Relaxed structures from a DFT study of these cases:
- a 2-atom Bi cluster on bare β-Mo2N(001)
- a single Bi adatom on bare β-Mo2N(001)
- a 3-atom Bi cluster on bare β-Mo2N(001)
- a 4-atom Bi cluster on bare β-Mo2N(001)
- a 5-atom Bi cluster on bare β-Mo2N(001)
- a 6-atom Bi cluster on bare β-Mo2N(001)

They can include metastable forms and reference structures, such as a clean host or a free molecule. Learned potentials proposed many of the starting structures, and made any amorphous part.

A slab (Bi2Mo64N32, net moment 1.8 μB), relaxed in r2SCAN+rVV10 with the first 48 atoms held:
98
Lattice="12.0144 0 0 0 12.0144 0 0 0 24.9" pbc="T T F"
Mo 3.004 0 2
Mo 9.011 0 2
Mo 0 3.004 2
Mo 6.007 3.004 2
Mo 3.004 6.007 2
Mo 9.011 6.007 2
Mo 0 9.011 2
Mo 6.007 9.011 2
N 4.505 1.502 2.11
N 10.513 1.502 2.11
N 1.502 4.505 2.11
N 7.509 4.505 2.11
N 4.505 7.509 2.11
N 10.513 7.509 2.11
N 1.502 10.513 2.11
N 7.509 10.513 2.11
Mo 0 0 2.221
Mo 6.007 0 2.221
Mo 3.004 3.004 2.221
Mo 9.011 3.004 2.221
Mo 0 6.007 2.221
Mo 6.007 6.007 2.221
Mo 3.004 9.011 2.221
Mo 9.011 9.011 2.221
Mo 1.502 1.502 3.975
Mo 7.509 1.502 3.975
Mo 4.505 4.505 3.975
Mo 10.513 4.505 3.975
Mo 1.502 7.509 3.975
Mo 7.509 7.509 3.975
Mo 4.505 10.513 3.975
Mo 10.513 10.513 3.975
N 3.004 0 4.085
N 9.011 0 4.085
N 0 3.004 4.085
N 6.007 3.004 4.085
N 3.004 6.007 4.085
N 9.011 6.007 4.085
N 0 9.011 4.085
N 6.007 9.011 4.085
Mo 4.505 1.502 4.196
Mo 10.513 1.502 4.196
Mo 1.502 4.505 4.196
Mo 7.509 4.505 4.196
Mo 4.505 7.509 4.196
Mo 10.513 7.509 4.196
Mo 1.502 10.513 4.196
Mo 7.509 10.513 4.196
Mo 6.006 -0.001 5.869
N 1.5 1.5 6.079
N 7.502 1.494 6.073
N 4.504 4.504 6.079
N 10.503 4.496 6.091
N 1.509 7.516 6.091
N 7.507 7.507 6.078
N 4.511 10.518 6.071
N 10.511 10.511 6.078
Mo 0 0 6.192
Mo 3.002 3.004 6.189
Mo 8.987 2.981 6.224
Mo 0 6.007 6.185
Mo 6.007 6.007 6.192
Mo 3.026 9.034 6.224
Mo 9.013 9.007 6.185
Mo 9.007 0.002 6.307
Mo 6.009 2.999 6.308
Mo 12.009 2.997 6.311
Mo 3.007 6.01 6.311
Mo 9.006 6.002 6.311
Mo 0.002 9.013 6.311
Mo 6.001 9.011 6.307
Mo 3.004 12.009 6.308
N 6.004 0.002 7.84
Mo 4.526 1.48 7.966
Mo 10.525 1.501 7.969
Mo 1.498 4.508 7.971
Mo 7.508 4.517 7.97
Mo 4.503 7.494 7.97
Mo 10.514 7.506 7.971
Mo 1.487 10.511 7.97
Mo 7.485 10.536 7.967
Mo 1.506 1.509 8.066
Mo 7.555 1.547 8.102
Mo 4.497 4.5 8.065
Mo 10.519 4.511 8.077
Mo 1.494 7.501 8.077
Mo 7.517 7.514 8.065
Mo 4.46 10.466 8.101
Mo 10.506 10.503 8.065
N 2.992 3.014 8.367
N 9.041 3.034 8.417
N -0.001 6.006 8.379
N 6.007 6.007 8.374
N 2.973 8.979 8.417
N 9.021 9 8.363
N -0.001 12.013 8.374
Bi 6.041 11.976 10.377
Bi 6.185 11.818 13.306

A slab (Bi2Mo64N32, net moment 1.8 μB), relaxed in RPBE with the first 48 atoms held:
98
Lattice="12.0144 0 0 0 12.0144 0 0 0 24.9" pbc="T T F"
Mo 3.004 0 2
Mo 9.011 0 2
Mo 0 3.004 2
Mo 6.007 3.004 2
Mo 3.004 6.007 2
Mo 9.011 6.007 2
Mo 0 9.011 2
Mo 6.007 9.011 2
N 4.505 1.502 2.11
N 10.513 1.502 2.11
N 1.502 4.505 2.11
N 7.509 4.505 2.11
N 4.505 7.509 2.11
N 10.513 7.509 2.11
N 1.502 10.513 2.11
N 7.509 10.513 2.11
Mo 0 0 2.221
Mo 6.007 0 2.221
Mo 3.004 3.004 2.221
Mo 9.011 3.004 2.221
Mo 0 6.007 2.221
Mo 6.007 6.007 2.221
Mo 3.004 9.011 2.221
Mo 9.011 9.011 2.221
Mo 1.502 1.502 3.975
Mo 7.509 1.502 3.975
Mo 4.505 4.505 3.975
Mo 10.513 4.505 3.975
Mo 1.502 7.509 3.975
Mo 7.509 7.509 3.975
Mo 4.505 10.513 3.975
Mo 10.513 10.513 3.975
N 3.004 0 4.085
N 9.011 0 4.085
N 0 3.004 4.085
N 6.007 3.004 4.085
N 3.004 6.007 4.085
N 9.011 6.007 4.085
N 0 9.011 4.085
N 6.007 9.011 4.085
Mo 4.505 1.502 4.196
Mo 10.513 1.502 4.196
Mo 1.502 4.505 4.196
Mo 7.509 4.505 4.196
Mo 4.505 7.509 4.196
Mo 10.513 7.509 4.196
Mo 1.502 10.513 4.196
Mo 7.509 10.513 4.196
Mo 6.007 0 5.971
N 1.501 1.502 6.133
N 7.51 1.503 6.113
N 4.505 4.506 6.133
N 10.506 4.498 6.148
N 1.509 7.516 6.148
N 7.51 7.508 6.132
N 4.504 10.512 6.113
N 10.514 10.512 6.132
Mo 0 0 6.263
Mo 3.002 3.006 6.262
Mo 8.991 2.984 6.292
Mo 0 6.007 6.262
Mo 6.007 6.007 6.263
Mo 3.023 9.031 6.292
Mo 9.014 9.008 6.259
Mo 3.007 -0.001 6.361
Mo 9.008 0.001 6.36
Mo 6.008 3.001 6.361
Mo 12.01 3 6.367
Mo 3.007 6.011 6.367
Mo 9.008 6.003 6.367
Mo 0.004 9.014 6.367
Mo 6.006 9.014 6.36
N 6.005 0.003 7.97
Mo 1.506 1.508 8.143
Mo 4.52 1.487 8.068
Mo 10.524 1.502 8.066
Mo 1.498 4.509 8.072
Mo 4.5 4.501 8.143
Mo 7.509 4.516 8.066
Mo 4.506 7.498 8.066
Mo 7.516 7.514 8.142
Mo 10.516 7.506 8.072
Mo 1.491 10.513 8.066
Mo 7.492 10.529 8.069
Mo 10.508 10.506 8.142
Mo 7.549 1.54 8.174
Mo 10.52 4.512 8.158
Mo 1.495 7.502 8.158
Mo 4.467 10.473 8.175
N 0 0 8.483
N 2.993 3.015 8.479
N 9.035 3.028 8.518
N 0 6.007 8.497
N 6.008 6.008 8.483
N 2.979 8.987 8.518
N 9.021 9 8.476
Bi 6.038 11.978 10.564
Bi 6.148 11.851 13.52

A slab (Bi3Mo64N32), relaxed in PBEsol with the first 48 atoms held:
99
Lattice="12.0144 0 0 0 12.0144 0 0 0 24.9" pbc="T T F"
Mo 3.004 0 2
Mo 9.011 0 2
Mo 0 3.004 2
Mo 6.007 3.004 2
Mo 3.004 6.007 2
Mo 9.011 6.007 2
Mo 0 9.011 2
Mo 6.007 9.011 2
N 4.505 1.502 2.11
N 10.513 1.502 2.11
N 1.502 4.505 2.11
N 7.509 4.505 2.11
N 4.505 7.509 2.11
N 10.513 7.509 2.11
N 1.502 10.513 2.11
N 7.509 10.513 2.11
Mo 0 0 2.221
Mo 6.007 0 2.221
Mo 3.004 3.004 2.221
Mo 9.011 3.004 2.221
Mo 0 6.007 2.221
Mo 6.007 6.007 2.221
Mo 3.004 9.011 2.221
Mo 9.011 9.011 2.221
Mo 1.502 1.502 3.975
Mo 7.509 1.502 3.975
Mo 4.505 4.505 3.975
Mo 10.513 4.505 3.975
Mo 1.502 7.509 3.975
Mo 7.509 7.509 3.975
Mo 4.505 10.513 3.975
Mo 10.513 10.513 3.975
N 3.004 0 4.085
N 9.011 0 4.085
N 0 3.004 4.085
N 6.007 3.004 4.085
N 3.004 6.007 4.085
N 9.011 6.007 4.085
N 0 9.011 4.085
N 6.007 9.011 4.085
Mo 4.505 1.502 4.196
Mo 10.513 1.502 4.196
Mo 1.502 4.505 4.196
Mo 7.509 4.505 4.196
Mo 4.505 7.509 4.196
Mo 10.513 7.509 4.196
Mo 1.502 10.513 4.196
Mo 7.509 10.513 4.196
Mo 9.026 2.988 5.946
N 7.51 1.509 6.05
N 1.5 1.503 6.059
N 4.492 4.513 6.052
N 10.505 4.505 6.05
Mo 5.982 6.033 6.14
N 1.499 7.497 6.061
N 7.501 7.523 6.052
N 4.517 10.516 6.061
N 10.511 10.514 6.059
Mo 0.015 12 6.139
Mo 6.042 0.015 6.186
Mo 2.985 2.998 6.171
Mo 0.041 3.052 6.241
Mo 12.001 5.973 6.186
Mo 3.02 8.994 6.152
Mo 9.016 9.03 6.17
Mo 8.963 11.974 6.24
Mo 3.02 0.005 6.262
Mo 5.979 2.987 6.252
Mo 3.028 6.033 6.265
Mo 9.028 6.036 6.252
Mo 5.981 8.987 6.265
Mo 12.011 8.996 6.262
N 9.043 2.972 7.932
Mo 7.522 4.492 7.933
Mo 1.524 10.489 7.937
Mo 4.493 1.502 7.958
Mo 10.534 1.48 7.97
Mo 1.454 4.453 8.023
Mo 4.541 4.503 8.02
Mo 1.505 7.539 8.031
Mo 4.507 7.507 7.955
Mo 7.512 7.474 8.02
Mo 10.512 7.52 7.957
Mo 4.477 10.509 8.031
Mo 7.561 10.56 8.023
Mo 7.465 1.422 8.087
Mo 1.47 1.557 8.059
Mo 10.593 4.551 8.087
Mo 10.458 10.545 8.059
N 0.081 11.934 8.225
N 3.047 3.012 8.302
N 5.99 6.025 8.295
N 0.034 6.084 8.329
N 3.024 8.991 8.334
N 9.003 8.968 8.301
N 5.931 11.982 8.329
Bi 9.059 0.113 10.134
Bi 11.901 2.956 10.134
Bi 8.478 3.53 10.404

A slab (Bi3Mo64N32), relaxed in PBEsol with the first 48 atoms held:
99
Lattice="12.0144 0 0 0 12.0144 0 0 0 24.9" pbc="T T F"
Mo 3.004 0 2
Mo 9.011 0 2
Mo 0 3.004 2
Mo 6.007 3.004 2
Mo 3.004 6.007 2
Mo 9.011 6.007 2
Mo 0 9.011 2
Mo 6.007 9.011 2
N 4.505 1.502 2.11
N 10.513 1.502 2.11
N 1.502 4.505 2.11
N 7.509 4.505 2.11
N 4.505 7.509 2.11
N 10.513 7.509 2.11
N 1.502 10.513 2.11
N 7.509 10.513 2.11
Mo 0 0 2.221
Mo 6.007 0 2.221
Mo 3.004 3.004 2.221
Mo 9.011 3.004 2.221
Mo 0 6.007 2.221
Mo 6.007 6.007 2.221
Mo 3.004 9.011 2.221
Mo 9.011 9.011 2.221
Mo 1.502 1.502 3.975
Mo 7.509 1.502 3.975
Mo 4.505 4.505 3.975
Mo 10.513 4.505 3.975
Mo 1.502 7.509 3.975
Mo 7.509 7.509 3.975
Mo 4.505 10.513 3.975
Mo 10.513 10.513 3.975
N 3.004 0 4.085
N 9.011 0 4.085
N 0 3.004 4.085
N 6.007 3.004 4.085
N 3.004 6.007 4.085
N 9.011 6.007 4.085
N 0 9.011 4.085
N 6.007 9.011 4.085
Mo 4.505 1.502 4.196
Mo 10.513 1.502 4.196
Mo 1.502 4.505 4.196
Mo 7.509 4.505 4.196
Mo 4.505 7.509 4.196
Mo 10.513 7.509 4.196
Mo 1.502 10.513 4.196
Mo 7.509 10.513 4.196
Mo 9.018 3.011 5.939
N 10.514 4.507 6.043
N 1.494 1.502 6.058
N 7.518 1.51 6.059
N 4.499 4.507 6.066
N 1.501 7.508 6.057
N 7.509 7.501 6.058
Mo 3.008 9.014 6.149
N 4.513 10.52 6.063
N 10.514 10.506 6.066
Mo 6.023 0.015 6.171
Mo 3.009 3.017 6.164
Mo 5.993 2.997 6.236
Mo 5.995 5.999 6.171
Mo 12 5.993 6.166
Mo 9.024 9.016 6.164
Mo 9.004 12.001 6.236
Mo 12.006 12.002 6.171
Mo 0.033 3.048 6.264
Mo 3.002 6.01 6.265
Mo 9.056 6.04 6.264
Mo 0.003 9.009 6.265
Mo 5.986 8.977 6.262
Mo 2.97 11.993 6.262
N 8.983 2.975 7.94
Mo 4.501 7.523 7.945
Mo 1.516 10.508 7.945
Mo 1.484 1.501 8.026
Mo 10.449 1.512 7.981
Mo 4.516 1.556 7.97
Mo 7.52 4.442 7.981
Mo 1.52 4.507 7.95
Mo 1.507 7.515 8.022
Mo 7.509 7.491 8.025
Mo 10.514 7.527 7.95
Mo 4.463 10.471 8.029
Mo 7.563 10.523 7.97
Mo 7.359 1.352 8.08
Mo 4.606 4.468 8.073
Mo 10.608 4.601 8.072
Mo 10.475 10.613 8.073
N 2.964 3.026 8.291
N 5.988 6.074 8.299
N 2.983 8.99 8.34
N 9.034 8.971 8.291
N 5.904 11.911 8.298
N 0.067 11.995 8.299
N 0.046 6.053 8.361
Bi 9.017 0.112 10.138
Bi 6.119 3.01 10.138
Bi 9.473 3.466 10.419

A slab (Bi3Mo64N32), relaxed in PBEsol with the first 48 atoms held:
99
Lattice="12.0144 0 0 0 12.0144 0 0 0 24.9" pbc="T T F"
Mo 3.004 0 2
Mo 9.011 0 2
Mo 0 3.004 2
Mo 6.007 3.004 2
Mo 3.004 6.007 2
Mo 9.011 6.007 2
Mo 0 9.011 2
Mo 6.007 9.011 2
N 4.505 1.502 2.11
N 10.513 1.502 2.11
N 1.502 4.505 2.11
N 7.509 4.505 2.11
N 4.505 7.509 2.11
N 10.513 7.509 2.11
N 1.502 10.513 2.11
N 7.509 10.513 2.11
Mo 0 0 2.221
Mo 6.007 0 2.221
Mo 3.004 3.004 2.221
Mo 9.011 3.004 2.221
Mo 0 6.007 2.221
Mo 6.007 6.007 2.221
Mo 3.004 9.011 2.221
Mo 9.011 9.011 2.221
Mo 1.502 1.502 3.975
Mo 7.509 1.502 3.975
Mo 4.505 4.505 3.975
Mo 10.513 4.505 3.975
Mo 1.502 7.509 3.975
Mo 7.509 7.509 3.975
Mo 4.505 10.513 3.975
Mo 10.513 10.513 3.975
N 3.004 0 4.085
N 9.011 0 4.085
N 0 3.004 4.085
N 6.007 3.004 4.085
N 3.004 6.007 4.085
N 9.011 6.007 4.085
N 0 9.011 4.085
N 6.007 9.011 4.085
Mo 4.505 1.502 4.196
Mo 10.513 1.502 4.196
Mo 1.502 4.505 4.196
Mo 7.509 4.505 4.196
Mo 4.505 7.509 4.196
Mo 10.513 7.509 4.196
Mo 1.502 10.513 4.196
Mo 7.509 10.513 4.196
Mo 0.017 5.99 5.938
N 1.499 1.504 6.063
N 7.52 1.506 6.063
Mo 3.012 2.995 6.142
N 4.503 4.509 6.063
N 10.514 4.514 6.053
N 1.493 7.507 6.052
N 7.495 7.517 6.056
Mo 8.991 9.031 6.147
N 4.502 10.501 6.064
N 10.505 10.527 6.056
Mo 0.006 0.021 6.178
Mo 9.047 3.02 6.186
Mo 11.965 2.963 6.243
Mo 5.986 6.001 6.178
Mo 3.045 6.057 6.243
Mo 2.987 8.974 6.186
Mo 6.022 11.999 6.157
Mo 6.023 3.01 6.264
Mo 8.987 5.993 6.256
Mo 0.014 9.035 6.256
Mo 6.031 9.035 6.268
Mo 2.997 11.998 6.264
Mo 8.987 11.991 6.268
Mo 4.524 1.484 7.935
N 0.029 5.978 7.926
Mo 10.533 7.489 7.933
Mo 7.473 1.498 8.031
Mo 10.561 1.543 8.018
Mo 1.52 4.487 7.975
Mo 7.495 4.508 7.956
Mo 4.464 7.46 8.018
Mo 7.55 7.508 8.023
Mo 1.499 10.527 7.957
Mo 4.509 10.548 8.031
Mo 7.51 10.511 7.956
Mo 10.514 10.472 8.023
Mo 1.438 1.53 8.061
Mo 10.457 4.412 8.087
Mo 4.477 4.569 8.061
Mo 1.596 7.565 8.086
N 3.083 2.924 8.227
N 8.931 2.965 8.334
N 6.054 6.019 8.312
N 8.996 9.025 8.307
N 3.042 9.091 8.334
N 6.026 11.995 8.343
N 12.002 11.968 8.312
Bi 0.044 3.123 10.146
Bi 2.885 5.963 10.146
Bi 11.537 6.488 10.406

A slab (Bi3Mo64N32, net moment 0.4 μB), relaxed in r2SCAN+rVV10 with the first 48 atoms held:
99
Lattice="12.0144 0 0 0 12.0144 0 0 0 24.9" pbc="T T F"
Mo 3.004 0 2
Mo 9.011 0 2
Mo 0 3.004 2
Mo 6.007 3.004 2
Mo 3.004 6.007 2
Mo 9.011 6.007 2
Mo 0 9.011 2
Mo 6.007 9.011 2
N 4.505 1.502 2.11
N 10.513 1.502 2.11
N 1.502 4.505 2.11
N 7.509 4.505 2.11
N 4.505 7.509 2.11
N 10.513 7.509 2.11
N 1.502 10.513 2.11
N 7.509 10.513 2.11
Mo 0 0 2.221
Mo 6.007 0 2.221
Mo 3.004 3.004 2.221
Mo 9.011 3.004 2.221
Mo 0 6.007 2.221
Mo 6.007 6.007 2.221
Mo 3.004 9.011 2.221
Mo 9.011 9.011 2.221
Mo 1.502 1.502 3.975
Mo 7.509 1.502 3.975
Mo 4.505 4.505 3.975
Mo 10.513 4.505 3.975
Mo 1.502 7.509 3.975
Mo 7.509 7.509 3.975
Mo 4.505 10.513 3.975
Mo 10.513 10.513 3.975
N 3.004 0 4.085
N 9.011 0 4.085
N 0 3.004 4.085
N 6.007 3.004 4.085
N 3.004 6.007 4.085
N 9.011 6.007 4.085
N 0 9.011 4.085
N 6.007 9.011 4.085
Mo 4.505 1.502 4.196
Mo 10.513 1.502 4.196
Mo 1.502 4.505 4.196
Mo 7.509 4.505 4.196
Mo 4.505 7.509 4.196
Mo 10.513 7.509 4.196
Mo 1.502 10.513 4.196
Mo 7.509 10.513 4.196
Mo 0.015 5.99 5.915
N 1.501 1.504 6.076
N 7.526 1.506 6.081
Mo 3.016 2.99 6.14
N 4.5 4.502 6.076
N 10.52 4.519 6.073
N 1.486 7.499 6.074
N 7.489 7.513 6.071
N 4.498 10.493 6.082
N 10.505 10.529 6.071
Mo 0.009 0.026 6.198
Mo 9.055 3.021 6.21
Mo 5.979 5.999 6.198
Mo 2.987 8.966 6.21
Mo 8.986 9.035 6.16
Mo 6.028 11.994 6.177
Mo 11.951 2.949 6.271
Mo 6.027 3.01 6.292
Mo 8.982 5.992 6.288
Mo 3.056 6.068 6.271
Mo 0.013 9.036 6.287
Mo 6.034 9.036 6.302
Mo 2.996 11.993 6.292
Mo 8.984 11.986 6.302
Mo 4.523 1.483 7.947
N 0.042 5.965 7.915
Mo 10.566 1.548 8.05
Mo 1.52 4.486 7.984
Mo 7.496 4.508 7.976
Mo 4.46 7.457 8.049
Mo 10.546 7.476 7.958
Mo 1.498 10.526 7.976
Mo 7.51 10.511 7.977
Mo 1.421 1.524 8.088
Mo 7.46 1.498 8.062
Mo 10.448 4.399 8.121
Mo 4.483 4.586 8.088
Mo 7.566 7.508 8.05
Mo 1.608 7.575 8.12
Mo 10.514 10.456 8.051
Mo 4.508 10.563 8.063
N 3.091 2.916 8.234
N 8.997 9.025 8.346
N 8.914 2.952 8.382
N 6.066 6.027 8.356
N 3.055 9.107 8.381
N 6.027 11.994 8.395
N 11.994 11.956 8.358
Bi 0.057 3.154 10.182
Bi 2.855 5.952 10.179
Bi 11.432 6.585 10.472

A slab (Bi3Mo64N32), relaxed in RPBE with the first 48 atoms held:
99
Lattice="12.0144 0 0 0 12.0144 0 0 0 24.9" pbc="T T F"
Mo 3.004 0 2
Mo 9.011 0 2
Mo 0 3.004 2
Mo 6.007 3.004 2
Mo 3.004 6.007 2
Mo 9.011 6.007 2
Mo 0 9.011 2
Mo 6.007 9.011 2
N 4.505 1.502 2.11
N 10.513 1.502 2.11
N 1.502 4.505 2.11
N 7.509 4.505 2.11
N 4.505 7.509 2.11
N 10.513 7.509 2.11
N 1.502 10.513 2.11
N 7.509 10.513 2.11
Mo 0 0 2.221
Mo 6.007 0 2.221
Mo 3.004 3.004 2.221
Mo 9.011 3.004 2.221
Mo 0 6.007 2.221
Mo 6.007 6.007 2.221
Mo 3.004 9.011 2.221
Mo 9.011 9.011 2.221
Mo 1.502 1.502 3.975
Mo 7.509 1.502 3.975
Mo 4.505 4.505 3.975
Mo 10.513 4.505 3.975
Mo 1.502 7.509 3.975
Mo 7.509 7.509 3.975
Mo 4.505 10.513 3.975
Mo 10.513 10.513 3.975
N 3.004 0 4.085
N 9.011 0 4.085
N 0 3.004 4.085
N 6.007 3.004 4.085
N 3.004 6.007 4.085
N 9.011 6.007 4.085
N 0 9.011 4.085
N 6.007 9.011 4.085
Mo 4.505 1.502 4.196
Mo 10.513 1.502 4.196
Mo 1.502 4.505 4.196
Mo 7.509 4.505 4.196
Mo 4.505 7.509 4.196
Mo 10.513 7.509 4.196
Mo 1.502 10.513 4.196
Mo 7.509 10.513 4.196
Mo 0.018 5.99 6.016
N 1.5 1.505 6.133
N 7.522 1.508 6.133
N 4.503 4.508 6.133
N 10.513 4.513 6.111
N 1.495 7.509 6.111
N 7.495 7.514 6.123
N 4.5 10.5 6.133
N 10.508 10.527 6.123
Mo 3.008 2.999 6.24
Mo 8.998 9.024 6.235
Mo 6.022 12 6.245
Mo 0.006 0.024 6.27
Mo 6.025 3.011 6.349
Mo 9.052 3.019 6.279
Mo 11.972 2.965 6.322
Mo 5.984 6.001 6.27
Mo 8.991 6 6.34
Mo 3.042 6.05 6.322
Mo 0.008 9.031 6.34
Mo 2.988 8.97 6.279
Mo 2.996 11.997 6.349
Mo 6.029 9.034 6.35
Mo 8.988 11.992 6.35
N 0.032 5.976 8.032
Mo 4.527 1.481 8.05
Mo 7.473 1.494 8.138
Mo 10.56 1.545 8.143
Mo 1.522 4.485 8.106
Mo 7.497 4.508 8.069
Mo 4.462 7.462 8.143
Mo 7.545 7.515 8.126
Mo 10.539 7.483 8.063
Mo 1.5 10.525 8.069
Mo 4.514 10.549 8.138
Mo 7.51 10.511 8.068
Mo 10.507 10.476 8.126
Mo 1.434 1.531 8.171
Mo 10.467 4.419 8.195
Mo 4.476 4.573 8.171
Mo 1.588 7.554 8.195
N 3.089 2.918 8.371
N 8.929 2.964 8.479
N 6.058 6.022 8.464
N 8.996 9.026 8.457
N 3.043 9.092 8.479
N 6.029 11.993 8.505
N 11.999 11.963 8.464
Bi 0.038 3.147 10.355
Bi 2.86 5.97 10.355
Bi 11.459 6.558 10.646

A slab (Bi4Mo64N32), relaxed in PBEsol with the first 48 atoms held:
100
Lattice="12.0144 0 0 0 12.0144 0 0 0 24.9" pbc="T T F"
Mo 3.004 0 2
Mo 9.011 0 2
Mo 0 3.004 2
Mo 6.007 3.004 2
Mo 3.004 6.007 2
Mo 9.011 6.007 2
Mo 0 9.011 2
Mo 6.007 9.011 2
N 4.505 1.502 2.11
N 10.513 1.502 2.11
N 1.502 4.505 2.11
N 7.509 4.505 2.11
N 4.505 7.509 2.11
N 10.513 7.509 2.11
N 1.502 10.513 2.11
N 7.509 10.513 2.11
Mo 0 0 2.221
Mo 6.007 0 2.221
Mo 3.004 3.004 2.221
Mo 9.011 3.004 2.221
Mo 0 6.007 2.221
Mo 6.007 6.007 2.221
Mo 3.004 9.011 2.221
Mo 9.011 9.011 2.221
Mo 1.502 1.502 3.975
Mo 7.509 1.502 3.975
Mo 4.505 4.505 3.975
Mo 10.513 4.505 3.975
Mo 1.502 7.509 3.975
Mo 7.509 7.509 3.975
Mo 4.505 10.513 3.975
Mo 10.513 10.513 3.975
N 3.004 0 4.085
N 9.011 0 4.085
N 0 3.004 4.085
N 6.007 3.004 4.085
N 3.004 6.007 4.085
N 9.011 6.007 4.085
N 0 9.011 4.085
N 6.007 9.011 4.085
Mo 4.505 1.502 4.196
Mo 10.513 1.502 4.196
Mo 1.502 4.505 4.196
Mo 7.509 4.505 4.196
Mo 4.505 7.509 4.196
Mo 10.513 7.509 4.196
Mo 1.502 10.513 4.196
Mo 7.509 10.513 4.196
Mo 12.01 0.011 5.954
N 10.512 4.504 6.042
N 1.512 7.502 6.044
N 1.5 1.493 6.061
N 7.51 1.503 6.067
N 4.501 4.498 6.056
Mo 0.005 6.001 6.117
Mo 6 6.015 6.148
N 7.509 7.522 6.059
N 4.504 10.51 6.059
N 10.52 10.522 6.069
Mo 6.022 0.012 6.174
Mo 0.049 3.042 6.239
Mo 2.981 2.981 6.175
Mo 9.015 3.007 6.164
Mo 3.037 6.033 6.25
Mo 8.984 5.984 6.244
Mo 2.995 8.99 6.167
Mo 9.021 9.038 6.173
Mo 12.002 8.994 6.235
Mo 8.973 11.984 6.237
Mo 3.043 0.03 6.257
Mo 6.002 3.002 6.263
Mo 5.97 8.986 6.263
N 11.992 0.001 7.95
Mo 7.499 4.526 7.936
Mo 4.516 7.504 7.948
Mo 4.527 1.502 7.951
Mo 10.531 1.494 8.019
Mo 10.537 4.436 8.047
Mo 1.462 4.482 7.982
Mo 4.526 4.524 8.02
Mo 7.487 7.458 8.022
Mo 10.567 7.527 7.961
Mo 1.445 10.53 7.988
Mo 4.486 10.53 8.023
Mo 7.536 10.569 7.987
Mo 7.563 1.433 8.073
Mo 1.578 1.631 8.09
Mo 1.488 7.616 8.056
Mo 10.377 10.357 8.091
N 0.013 6.009 8.191
N 5.97 0.006 8.319
N 3.103 3.046 8.334
N 8.929 3.071 8.26
N 5.988 6.006 8.345
N 8.903 8.914 8.3
N 3.073 9.002 8.301
Bi 9.115 0.006 10.15
Bi 12.004 8.942 10.139
Bi 0.03 3.154 10.153
Bi 0.533 0.069 10.496

A slab (Bi4Mo64N32), relaxed in PBEsol with the first 48 atoms held:
100
Lattice="12.0144 0 0 0 12.0144 0 0 0 24.9" pbc="T T F"
Mo 3.004 0 2
Mo 9.011 0 2
Mo 0 3.004 2
Mo 6.007 3.004 2
Mo 3.004 6.007 2
Mo 9.011 6.007 2
Mo 0 9.011 2
Mo 6.007 9.011 2
N 4.505 1.502 2.11
N 10.513 1.502 2.11
N 1.502 4.505 2.11
N 7.509 4.505 2.11
N 4.505 7.509 2.11
N 10.513 7.509 2.11
N 1.502 10.513 2.11
N 7.509 10.513 2.11
Mo 0 0 2.221
Mo 6.007 0 2.221
Mo 3.004 3.004 2.221
Mo 9.011 3.004 2.221
Mo 0 6.007 2.221
Mo 6.007 6.007 2.221
Mo 3.004 9.011 2.221
Mo 9.011 9.011 2.221
Mo 1.502 1.502 3.975
Mo 7.509 1.502 3.975
Mo 4.505 4.505 3.975
Mo 10.513 4.505 3.975
Mo 1.502 7.509 3.975
Mo 7.509 7.509 3.975
Mo 4.505 10.513 3.975
Mo 10.513 10.513 3.975
N 3.004 0 4.085
N 9.011 0 4.085
N 0 3.004 4.085
N 6.007 3.004 4.085
N 3.004 6.007 4.085
N 9.011 6.007 4.085
N 0 9.011 4.085
N 6.007 9.011 4.085
Mo 4.505 1.502 4.196
Mo 10.513 1.502 4.196
Mo 1.502 4.505 4.196
Mo 7.509 4.505 4.196
Mo 4.505 7.509 4.196
Mo 10.513 7.509 4.196
Mo 1.502 10.513 4.196
Mo 7.509 10.513 4.196
N 1.496 1.504 6.048
N 7.516 1.499 6.048
N 10.515 4.498 6.048
N 10.511 10.519 6.048
Mo 12.004 0.011 6.117
Mo 9.023 2.992 6.117
N 4.496 4.509 6.061
N 1.507 7.498 6.061
N 7.505 7.519 6.061
N 4.517 10.508 6.061
Mo 6.034 0.003 6.165
Mo 0.041 3.043 6.24
Mo 2.979 2.999 6.164
Mo 5.994 6.021 6.16
Mo 12.011 5.981 6.165
Mo 3.018 8.997 6.16
Mo 9.015 9.036 6.164
Mo 8.972 11.974 6.239
Mo 3.013 -0.001 6.261
Mo 5.998 3.003 6.261
Mo 3.016 6.018 6.268
Mo 9.011 6.016 6.26
Mo 0.001 9.002 6.261
Mo 5.996 8.999 6.268
Mo 4.507 1.502 7.946
Mo 7.503 4.512 7.93
Mo 4.506 7.509 7.944
Mo 10.513 7.508 7.946
Mo 1.51 10.505 7.931
Mo 10.513 1.502 8.025
Mo 1.475 4.477 7.999
Mo 4.554 4.501 8.028
Mo 7.513 7.461 8.027
Mo 1.498 7.556 8.027
Mo 4.459 10.516 8.027
Mo 7.538 10.54 7.999
Mo 7.486 1.442 8.058
Mo 1.525 1.56 8.058
Mo 10.573 4.528 8.058
Mo 10.455 10.489 8.058
N 8.945 3.069 8.181
N 0.067 11.948 8.182
N 3.064 3.019 8.291
N 5.993 6.021 8.34
N 0.017 6.066 8.291
N 3.019 8.995 8.34
N 8.996 8.95 8.291
N 5.948 11.997 8.291
Bi 9.051 0.038 10.047
Bi 11.976 2.964 10.047
Bi 9.511 0.555 12.999
Bi 11.458 2.502 12.999
